DFT results

DFT-r2SCAN gives interstitial Ta in zinc-blende GaAs (space group F-43m) a nearest-neighbour Ta–Ga distance, charge state +2 of 2.64 angstrom, a nearest-neighbour Ta–Ga distance, charge state +1 of 2.53 angstrom and a nearest-neighbour Ta–Ga distance, charge state 0 of 2.50 angstrom.